When NiSeO2 (Pm) is calculated with hybrid DFT (HSE06), the largest sphere-integrated Ni moment magnitude is 1.67 μB and the largest sphere-integrated O moment magnitude is 0.19 μB.
When La2Cu2Zn (Cmmm) is calculated with DFT (r2SCAN), the optical reflectivity R at 450 nm is 53 %, the optical reflectivity R at 550 nm is 62 %, the optical reflectivity R at 633 nm is 66 % and the optical reflectivity R at 650 nm is 67 %.
When LaAmI4 (C2/c) is calculated with r2SCAN+rVV10, the average Bader volume per La atom is 24.4 Å^3, the average Bader volume per Am atom is 25.2 Å^3 and the average Bader volume per I atom is 44.2 Å^3.
When CaRu2P2 (I4/mmm) is calculated with DFT (r2SCAN), the bulk modulus is 104 GPa.
We ran r2SCAN+U on Na3Ni3IO8 (R-3m) and found that its average Bader volume per Na atom is 8.0 Å^3, its average Bader volume per Ni atom is 9.6 Å^3, its average Bader volume per I atom is 8.4 Å^3 and its average Bader volume per O atom is 13.9 Å^3.
We ran r2SCAN+rVV10 on CdSe (R3m) and found that its effective mass of electrons is 0.10 mₑ. In experiments on CdSe (phase not stated), the electron mass is 0.13 m_e (4 K).
When Rb2CdSiTe4 (I-42m) is calculated with r2SCAN + spin-orbit coupling, the SOC-induced valence-band spin splitting is 0.00 meV, the conduction-band spin splitting Δc is 0.00 meV and the k-linear conduction-band spin-splitting coefficient is 0.06 eV Å.
We ran DFT (r2SCAN) on YCuGa2 (Cmcm) and found that its ⟨ε2^inter⟩ (800–2500 nm) is 27.
We ran r2SCAN+rVV10 on Te2Se (P6_3mc) and found that its in-plane electron effective mass m*ab is 0.12 mₑ and its electron effective mass me* along the c direction is 0.24 mₑ.
When FrTa(AsO4)2 (C2/m) is calculated with r2SCAN shifted to the HSE06 gap, the E_onset (direct absorption, α = 1/μm) is 5.13 eV, the theoretical absorption onset relative to the band gap is 0.23 eV, the E_onset (direct absorption, α = 10/μm) is 5.80 eV, the linear absorption coefficient (direct transitions, 589 nm) is 0.00 per μm and the ideal solar cell efficiency for a 0.5 μm thick absorber with direct absorption only is 0.0 %.
When Hf2TiNi2Pd2P4 (Pm) is calculated with DFT (r2SCAN), the perceptual lightness L* is 76, the CIELAB a* (+ red, − green) is 1, the b* coordinate in CIELAB colour space is 4 and the C* is 5.
We ran DFT (r2SCAN) on batisite (Na2BaTi2Si4O14) (Ima2) and found that its m*h,∥c is 1.5 mₑ, its effective mass of holes in the a direction is 1.9 mₑ and its b-axis hole mass mh,b is 9.6 mₑ.
We ran hybrid DFT (HSE06) on MnAl2H5 (I4mm) and found that its theoretical band gap is 1.2 eV.
We ran DFT (r2SCAN) on La3Pd4Ga2 (C2/m) and found that its ε2^inter(0.5 eV) is 89, its ε2^inter(0.75 eV) is 55, its ε2^inter(1 eV) is 37, its ε2^inter(1.25 eV) is 25, its ε2^inter(1.5 eV) is 18 and its ε2^inter(2 eV) is 12.
We ran DFT (r2SCAN) on Y3ScCu4 (P4/mmm) and found that its spectral extent of optical hyperbolicity is 0.00 eV and its ⟨ε2^inter⟩ (800–2500 nm) is 31.
When CoRh2InB (P4/mmm) is calculated with DFT (r2SCAN), the EFG Vzz (In) is -3.53 ×10²¹ V/m², the EFG asymmetry (In) is 0.07, the In quadrupolar coupling constant CQ (absolute value) is 65.8 MHz, the max. NQR freq. (In) is 11.0 MHz, the EFG Vzz (B) is 0.11 ×10²¹ V/m² and the EFG asymmetry (B) is 0.77.